DFT results

formula, space group, case, method, remark, surface energy per unit area [J m⁻²], expt.
(11-20) wurtzite indium monoarsenide surface, -, film 8.7 angstroms in thickness, DFT-PBE, -, 0.39, "InAs (F-43m): surface energy 0.43 J/m² (single crystal, (110) face, indentation)"
(1 0 0) HfWTe8 surface, P422, film 6.5 angstroms in thickness, DFT-PBE, doubtful: it includes the strain energy of another functional's geometry, 0.10, -
(1 1 0) TaVC2 surface, P4/mmm, film 4.3 angstroms in thickness, DFT-r2SCAN, doubtful: it includes the strain energy of another functional's geometry, 1.61, -
MgGeN2 (magnesium germanium nitride), P3m1, "(11-20) surface plane, film 6.4 angstroms in thickness", RPBE, doubtful: it includes the strain energy of another functional's geometry, 1.00, -
(0 1 0) TiSi2-type titanium digermanide surface, -, film 4.3 angstroms in thickness, DFT (LDA), doubtful: it includes the strain energy of another functional's geometry, 1.72, -
AlN (aluminium nitride), -, "(11-20) surface plane, film 7.8 angstroms in thickness", DFT-PBE, -, 2.22, -
(11-20) layered lithium cobalt dioxide surface, R-3m, film 8.5 angstroms in thickness, CHGNet 0.3.0+D3(BJ) (machine-learned potential), -, 1.28, -
(0 0 1) tetragonal rutile vanadium(IV) oxide surface, -, film 4.3 angstroms in thickness, RPBE, -, 1.28, -
(1 0 0) Na3WMo2O6 surface, C2/m, film 10.1 angstroms in thickness, DFT-PBE, -, 1.21, -
(11-20) Pb4SnSeTe4 surface, R3m, film 9.1 angstroms in thickness, DFT (LDA), doubtful: it includes the strain energy of another functional's geometry, 0.38, -
monoclinic HfO2, P21/c, "(001) surface, 7.9 Å film", DFT (LDA), doubtful: it includes the strain energy of another functional's geometry, 1.91, -
(11-20) CaPbS2 surface, R-3m, film 4.1 angstroms in thickness, DFT (LDA), doubtful: it includes the strain energy of another functional's geometry, 0.56, -
(11-20) GaAlN2 surface, P3m1, film 7.9 angstroms in thickness, PET-MAD-S 1.6 (machine-learned potential), -, 2.19, -
(1 0 0) MnP-type nickel monogermanide surface, -, film 10.6 angstroms in thickness, DFT-PBEsol, -, 2.04, -
ScTaC2, R-3m, "(11-20) surface, 4.8 Å film", DFT-PBE, doubtful: it includes the strain energy of another functional's geometry, 3.38, -
(11-20) La2ScFeO6 surface, P-6m2, film 7.6 angstroms in thickness, DFT-PBE, not the ground state, 0.45, -
(11-20) Zn2SSe surface, R3m, film 4.0 angstroms in thickness, DFT (LDA), -, 0.58, -
(0 1 0) In2GaAlP4 surface, Cm, film 6.0 angstroms in thickness, PET-MAD-S 1.6 (machine-learned potential), -, 0.86, -
In (indium metal), Im-3m, "(0 0 1) surface plane, film 7.6 angstroms in thickness", PET-MAD-S 1.6 (machine-learned potential), -, 0.43, "In (phase not stated): mean surface energy 0.674 J/m² (high temperature, printed temperature unit doubtful)"
(1 1 0) Mn2CdSi surface, P4/mmm, film 3.9 angstroms in thickness, PET-OMat-S (machine-learned potential), -, 1.10, -
(0001) 4H-metallic silver surface, -, film 16.7 angstroms in thickness, PW91, doubtful: it includes the strain energy of another functional's geometry, 0.73, Ag (Fm-3m): mean surface energy 1.14 J/m²
(0 1 0) CoNiB surface, Ima2, film 5.0 angstroms in thickness, PET-OMat-S (machine-learned potential), -, 2.81, -
InGa2Sb3, Imm2, "(100) surface, 6.6 Å film", DFT-PBEsol, -, 0.53, -
(1 1 1) cubic titanium(II) hydride surface, -, film 10.2 angstroms in thickness, MACE-MPA-0 (machine-learned potential), -, 1.42, -